DFT results

crystal & space group & method & result \\
\hline
MgAu$_6$Zn$_5$ & Immm, No. 71 & r²SCAN & mean Bader charge (Mg) 1.64 e; mean Bader charge (Au) -0.77 e; mean Bader charge (Zn) 0.59 e \\
CrPd4Pt & Pmmm & r²SCAN & mean Bader charge (Cr) 0.94 e; mean Bader charge (Pd) -0.19 e; mean Bader charge (Pt) -0.19 e \\
PtSiSb & Pbca & r²SCAN & mean Bader charge (Pt) -1.28 e; mean Bader charge (Si) 0.93 e; mean Bader charge (Sb) 0.36 e \\
KTeO$_2$Br & P2$_1$/m, No. 11 & r²SCAN & mean Bader charge (K) 0.86 e; mean Bader charge (Te) 2.30 e; mean Bader charge (Br) -0.73 e; mean Bader charge (O) -1.22 e \\